TiN(111) having a complete layer of O at the next N positions with H on one O in three, as against amorphous SiO₂ with 4.1 OH/nm², initial uptake of Mo(CO)6 with no inhibitor, precursor pressure at the surface 10 Pa | transition-state theory on r2SCAN+rVV10 (no better than guessing on published processes) (remark: this method missed its lab check on sticking probabilities; first steps on ideal surfaces, not a film's selectivity; one patch of a glass that a learned potential made; the slab has a lower form; this approach missed its lab check on selectivity; uptake on oxidised TiN may be too low) | log₁₀ of the uptake-rate ratio of oxidized TiN to SiO₂ at 150 °C -4.4 | log₁₀ of the uptake-rate ratio of oxidized TiN to SiO₂ at 250 °C -3.4 | log₁₀ of the uptake-rate ratio of oxidized TiN to SiO₂ at 350 °C -2.8